Computed values

We ran r2SCAN meta-GGA on a cadmium dopant on a gallium site in rhombohedral Ba₂PtPdGa₆ in R3̄m (1 out of 18) and found that its substitution energy E_sub is 0.3 eV. When tetragonal CaAlSi(100) surface in I4₁md (8.4 Å thick layer) is calculated with DFT (PBEsol), the electronic density of states near the Fermi level (within about 0.2 eV) is 0.512 states/eV per atom. We ran r2SCAN meta-GGA on orthorhombic Sn₂SbSe₄(100) surface in Fdd2 (3.5 Å thick layer) and found that its calculated band gap is 0.0 eV. When rhombohedral La₃Mn₂Sb₃O₁₄ in R3̄m is calculated with BEEF-vdW (remark: doubtful: it includes the strain energy of another functional's geometry), the formation energy from the elements is -2.3 eV atom⁻¹. We ran PET-OMAD-S (machine-learned potential) on TaNb2Si6 in C222 and found that its Hill shear modulus is 121.3 GPa, its modulus of elasticity (Hill average) is 293.0 GPa, its maximum zone-centre vibrational frequency of the computational cell is 384.0 cm-1, its isotropic Poisson ratio (VRH) is 0.208, its longitudinal wave velocity of the polycrystalline aggregate is 6.917 km/s and its transverse sound velocity vt of the polycrystalline aggregate is 4.201 km/s. When a two-dimensional crystal of trigonal GaAlSeS in P3̄m1 (4 layers thick) is calculated with HSE06+D3, the calculated Eg^dir is 3.045 eV. We ran BEEF-vdW on orthorhombic MgMnZn₆(010) surface in Amm2 (4.1 Å thick layer) (remark: doubtful) and found that its near-EF spin polarization is 2.00 %. We ran HSE06 hybrid DFT on an oxygen dopant on a nitrogen site in orthorhombic Zr₃SnN in Cmcm (1 out of 6) and found that its substitution energy E_sub is -1.2 eV.